Sc3Ti2N4 (space group C2/m) was studied in r2SCAN, harmonic, where its lowest optical phonon at Γ (negative if imaginary) by r2SCAN equals 203 cm⁻¹, its highest phonon at Γ without the LO shift by r2SCAN equals 611 cm⁻¹, its lowest phonon among the waves that double the cell (negative if imaginary) by r2SCAN equals 113 cm⁻¹, its most imaginary phonon (negative, or 0 if there is none) by r2SCAN equals 0 cm⁻¹, its top of the phonon spectrum by r2SCAN equals 620 cm⁻¹ and its mean phonon frequency by r2SCAN equals 377 cm⁻¹.
CaZn<sub>2</sub>Te<sub>3</sub> (space group Cc, #9) was studied in r2SCAN+rVV10, harmonic, where its lowest optical phonon at Γ (negative if imaginary) by r2SCAN equals 31 cm⁻¹, its highest phonon at Γ without the LO shift by r2SCAN equals 213 cm⁻¹, its lowest phonon among the waves that double the cell (negative if imaginary) by r2SCAN equals 11 cm⁻¹, its most imaginary phonon (negative, or 0 if there is none) by r2SCAN equals 0 cm⁻¹, its top of the phonon spectrum by r2SCAN equals 232 cm⁻¹ and its mean phonon frequency by r2SCAN equals 121 cm⁻¹.
LiPd<sub>7</sub>As<sub>2</sub> (space group I4/mmm, #139) was studied in r2SCAN, harmonic, where its lowest optical phonon at Γ (negative if imaginary) by r2SCAN equals 67 cm⁻¹, its highest phonon at Γ without the LO shift by r2SCAN equals 327 cm⁻¹, its lowest phonon among the waves that double the cell (negative if imaginary) by r2SCAN equals 35 cm⁻¹, its most imaginary phonon (negative, or 0 if there is none) by r2SCAN equals 0 cm⁻¹, its top of the phonon spectrum by r2SCAN equals 327 cm⁻¹ and its mean phonon frequency by r2SCAN equals 155 cm⁻¹.